Computed values

Crystal & Symmetry & System & Functional & Remark & Result & lab value \\
\hline
rhombohedral SnPb2Mg2S5 & R3m & neutral V(Mg) center (site 1 of 2), periodic cell with 30 atoms & HISS & - & calculated largest eigenvalue gap in the neighborhood of the Fermi level 1.190 eV; calculated electronic gap between occupied and empty levels 0.468 eV & - \\
chalcopyrite zinc tin arsenide & I-42d & - & PBE0-1/3 & - & calculated largest eigenvalue gap in the neighborhood of the Fermi level 1.688 eV; calculated electronic gap between occupied and empty levels 1.688 eV & band gap 0.7 eV \\
monoclinic Sn2Zn2P3As & C2 & - & r²SCAN & - & calculated largest eigenvalue gap in the neighborhood of the Fermi level 0.996 eV; calculated electronic gap between occupied and empty levels 0.996 eV & - \\
rhombohedral InTl2YBr6 & R3 & Pb(In) center, substitution level 1/4 & r²SCAN & - & calculated largest eigenvalue gap in the neighborhood of the Fermi level 1.309 eV; calculated electronic gap between occupied and empty levels 1.165 eV & - \\
trigonal Bi2Ca2Se5 & P-3m1 & - & DD-RSH-CAM & - & calculated largest eigenvalue gap in the neighborhood of the Fermi level 1.565 eV; calculated electronic gap between occupied and empty levels 1.565 eV & - \\
cubic AgSrBaSb & F-43m & neutral Ag(Sr) center, periodic cell with 32 atoms & BEEF-vdW & - & calculated largest eigenvalue gap in the neighborhood of the Fermi level 0.276 eV; calculated electronic gap between occupied and empty levels 0.000 eV & - \\
Cd3ZnS2Te2 & Pm & neutral Zn vacancy, 32-atom cell & HSE06 & - & calculated largest eigenvalue gap in the neighborhood of the Fermi level 1.284 eV; calculated electronic gap between occupied and empty levels 0.000 eV & - \\
La2FeAlO6 & I4/m & - & SOGGA11-X & not the ground state; doubtful & calculated largest eigenvalue gap in the neighborhood of the Fermi level 6.287 eV & - \\
orthorhombic Ni3Rb2S4 & Fmmm & neutral V(S) center, periodic cell with 36 atoms & HSE06 & - & calculated largest eigenvalue gap in the neighborhood of the Fermi level 1.729 eV; calculated electronic gap between occupied and empty levels 1.729 eV & - \\
monoclinic ZrAg2Rb2Se2Te2 & C2 & neutral V(Se) center, periodic cell with 36 atoms & HSE03 & - & calculated largest eigenvalue gap in the neighborhood of the Fermi level 1.999 eV; calculated electronic gap between occupied and empty levels 1.999 eV & - \\
pyrite-type PdN2 & Pa-3 & Li substituting for Pd, 1 in 16 & HSE06 & - & calculated largest eigenvalue gap in the neighborhood of the Fermi level 0.298 eV; calculated electronic gap between occupied and empty levels 0.000 eV & - \\
HfTiSi2O8 & Pm & - & HSE06 & - & calculated largest eigenvalue gap in the neighborhood of the Fermi level 3.513 eV; calculated electronic gap between occupied and empty levels 3.513 eV & - \\
tetragonal ordered Ge0.2Si0.8 & I41/a & P(Ge) center, substitution level 1/8 & OFR2 & - & calculated largest eigenvalue gap in the neighborhood of the Fermi level 0.659 eV; calculated electronic gap between occupied and empty levels 0.000 eV & Ge0.2Si0.8 (alloy, amorphous): optical gap 1.62 eV (film, hydrogenated (a-Si1-xGex:H), glow discharge) \\
tetragonal Li8N2Te & I41md & P(Te) center, substitution level 1/4 & r²SCAN & - & calculated largest eigenvalue gap in the neighborhood of the Fermi level 2.902 eV; calculated electronic gap between occupied and empty levels 0.000 eV & - \\
rhombohedral ordered Cs1.5Li1.5As & R-3m & S(As) center, substitution level 1/8 & HSE06 & - & calculated largest eigenvalue gap in the neighborhood of the Fermi level 1.681 eV; calculated electronic gap between occupied and empty levels 0.000 eV & - \\
hexagonal LiNbO2 (lithium niobite) & P63/mmc & - & HSE06 & - & calculated largest eigenvalue gap in the neighborhood of the Fermi level 2.443 eV; calculated electronic gap between occupied and empty levels 2.443 eV & - \\
SnPtS3Se & Cm & Bi substituting for Pt, 1 in 6 & optB88-vdW & - & calculated largest eigenvalue gap in the neighborhood of the Fermi level 0.506 eV; calculated electronic gap between occupied and empty levels 0.000 eV & - \\
Au3VSe4 & P-43m & Sb substituting for Se, 1 in 16 & HSE06 & - & calculated largest eigenvalue gap in the neighborhood of the Fermi level 1.133 eV; calculated electronic gap between occupied and empty levels 0.000 eV & - \\
tetragonal B5N2P2As & I-4m2 & - & HISS & - & calculated largest eigenvalue gap in the neighborhood of the Fermi level 1.566 eV; calculated electronic gap between occupied and empty levels 1.566 eV & - \\
tetragonal NbCs2SBr5 & I4mm & Bi(S) center, substitution level 1/4 & CAM-B3LYP & doubtful & calculated largest eigenvalue gap in the neighborhood of the Fermi level 4.027 eV; calculated electronic gap between occupied and empty levels 4.027 eV; total magnetization of the cell 1 Bohr magnetons; largest atomic spin magnetic moment 0.763 Bohr magnetons & - \\
cubic TiCa6O8 & Fm-3m & neutral O(i) center, periodic cell with 30 atoms & PBEsol & - & calculated largest eigenvalue gap in the neighborhood of the Fermi level 3.079 eV; calculated electronic gap between occupied and empty levels 3.079 eV & - \\
monoclinic VNi2PO7 & Cm & Au(Ni) center, substitution level 1/6 & HSE06 & - & calculated largest eigenvalue gap in the neighborhood of the Fermi level 1.851 eV; calculated electronic gap between occupied and empty levels 1.851 eV; largest atomic spin magnetic moment 1.771 Bohr magnetons & - \\
triclinic SnPb7Se8 & P-1 & - & HSE06 & - & calculated largest eigenvalue gap in the neighborhood of the Fermi level 0.603 eV; calculated electronic gap between occupied and empty levels 0.603 eV & - \\
monoclinic Al8PAs5Sb2 & Pm & neutral P(As) center (site 5 of 5), periodic cell with 48 atoms & SCAN & - & calculated largest eigenvalue gap in the neighborhood of the Fermi level 1.116 eV; calculated electronic gap between occupied and empty levels 1.116 eV & - \\